According to transition-state theory on optB88-vdW//r2SCAN+rVV10, bis(ethylcyclopentadienyl)ruthenium adsorbed on a full inhibitor layer of 1,3-diisopropylimidazol-2-ylidene (bound by IiPr + H* → C9H17N2*; 0.7 per nm²) on a-SiO₂ slab with 4.1 surface OH per nm² (1.45 nm² cell, gas at 10 Pa) (remark: not checked against measurements; one patch of a glass that a learned potential made; the slab has a lower form; with estimated vibrations) has a log10 of the equilibrium fractional coverage by the intact molecule, ignoring reactions (250 °C) of -4.0.